DFT results

At the GW (G0W0@HSE06) level, wolframite-type GaTaO₄ (-1.2% equibiaxial strain in (001)) shows a computed smallest direct gap of 5.985 eV.
According to PET-MAD-S 1.6 (machine-learned potential), Ag₂Ga₂STe₃ (space group C2) (at 4.5 gigapascals) has a lowest optical phonon at the zone centre (negative if imaginary) of 27.31 cm⁻¹.
At the PET-OMat-S (machine-learned potential) level, Ca₂LaLu (space group P4mm) shows a bulk modulus of 23 GPa.
According to DFT-PBEsol, Hf₃VCN₃ (space group Pmmm) has a bulk modulus of 296 GPa.